DFT results

| Crystal | System | Theory | Remark | Result |
|---|---|---|---|---|
| asymmetric Σ23 high-angle grain boundary of bcc Mo, (5 -14 3)/(-5 -13 6), 40.5°, hosting an O interstitial | site ranked 1 of 86 from the most stable by a learned potential, 0.66 solute atoms per nm² | r2SCAN + Landauer transport | this method missed its lab check on pure metals' clean boundaries | increase in resistance-area product over the clean boundary 0.027 fΩ m²; RA product 0.954 fΩ m²; mean electron reflection probability for incidence from the (5 -14 3) grain 54.1 %; mean electron reflection probability for incidence from the (-5 -13 6) grain 53.4 %; area-normalised Landauer conductance, G/A 0.5633 ×10¹⁵ S/m² |
| Cl at the asymmetric 70° grain boundary (10 -6 -4 1)/(8 -6 -2 -9) in hcp Ru | lowest arrangement found, 1.99 solute atoms per nm² | PBEsol + Landauer transport | the same calculation in r2SCAN missed its lab check on pure metals' clean boundaries; the solute changed the boundary's structure | increase in resistance-area product over the clean boundary 0.14 fΩ m²; RA product 0.903 fΩ m²; mean electron reflection probability for incidence from the (10 -6 -4 1) grain 56.0 %; mean electron reflection probability for incidence from the (8 -6 -2 -9) grain 61.3 %; area-normalised Landauer conductance, G/A 0.6496 ×10¹⁵ S/m² |
| high-Σ asymmetric grain boundary in fcc Cu (Σ75, 52.2°, planes (3 -4 0)/(2 -11 10)) with interstitial C | site ranked 1 of 70 from the most stable by a learned potential, 1.04 solute atoms per nm² | r2SCAN + Landauer transport | this method missed its lab check on pure metals' clean boundaries | increase in resistance-area product over the clean boundary 0.063 fΩ m²; RA product 0.258 fΩ m²; mean electron reflection probability 23.2 %; area-normalised Landauer conductance, G/A 0.8972 ×10¹⁵ S/m² |
| asymmetric 52.2° Σ75 (3 -4 0)/(2 -11 10) grain boundary of CsCl-type NiAl with interstitial oxygen | site ranked 45 of 141 from the most stable by a learned potential, 0.81 solute atoms per nm² | PBEsol + Landauer transport | the same calculation in r2SCAN missed its lab check on pure metals' clean boundaries; may not be converged | increase in resistance-area product over the clean boundary 0.066 fΩ m²; RA product 0.755 fΩ m²; mean electron reflection probability for incidence from the (3 -4 0) grain 43.6 %; mean electron reflection probability for incidence from the (2 -11 10) grain 44.0 %; area-normalised Landauer conductance, G/A 0.5807 ×10¹⁵ S/m² |